compound	space group	theory	volume-specific absorption cross-section σ_abs/V of a small sphere in H₂O (400–700 nm) [μm²/μm³]	volume-specific absorption cross-section σ_abs/V of a small sphere in H₂O (700–1350 nm) [μm²/μm³]
orthorhombic Ca2PdP3	No. 69	DFT (r2SCAN)	10	6.5
hexagonal YAu5	No. 189	DFT (r2SCAN)	23	6.0
hexagonal NiS	No. 176	DFT (r2SCAN)	37	6.4
monoclinic NiPd2Se4	No. 12	DFT (r2SCAN)	24	3.6
Ba3Sn11	Immm	DFT (r2SCAN)	13	3.8
tetragonal V2MoB2	No. 127	DFT (r2SCAN)	9.5	4.2
orthorhombic Zr6Sb2As	No. 38	DFT (r2SCAN)	18	3.7
tetragonal ScTa2Fe3	No. 123	DFT (r2SCAN)	9.9	4.2
orthorhombic Co2SnP	No. 59	DFT (r2SCAN)	14	4.3
orthorhombic Na3Cu4S4	No. 55	DFT (r2SCAN)	6.1	10
tetragonal Ca2Au3Zn4Al	No. 115	DFT (r2SCAN)	25	3.6
orthorhombic Sc3Au2Zn9	No. 71	DFT (r2SCAN)	22	3.8